Simulation summary

Task: estimate the r²SCAN+rVV10 result for Cr_W–V_Se complex in free-standing monolayer 2H-WSe$_2$ (remark: not checked against measurements).
Answer: formation energy when neutral (from bcc Cr, bcc W and solid Se) 3.37 eV